Q: What does r²SCAN+rVV10 give for Li2MgCoF6 (R3)?
A: The largest spin moment on one atom is 2.687 μB.

Task: estimate the PET-OMat-S (machine-learned potential) result for substitutional selenium on the nitrogen site (site 1 of 2) in Ti₈N₃O (C2/m) (1 in every 9 substituted).
Answer: substitution energy 3.82 eV

Q: What does HSE06+D3(BJ) give for neutral oxygen in an interstitial position in InGaSSe (C2/m) (simulation box of 24 atoms)?
A: The calculated widest gap near the Fermi level is 1.957 eV and the calculated gap between filled and empty levels is 1.957 eV.

Q: What does DFT (PBEsol) give for MgNb₂C (Cm) (remark: doubtful: it relaxed to a cell whose proportions differ from the given one's by over 8%)?
A: The elastic constant C33 is 206.7 GPa, the elastic constant C44 is 67.73 GPa, the Poisson's ratio (Hill average) is 0.262, the longitudinal speed of sound in a polycrystal is 6.230 km/s, the transverse speed of sound in a polycrystal is 3.538 km/s and the elastic Debye temperature is 467.4 K.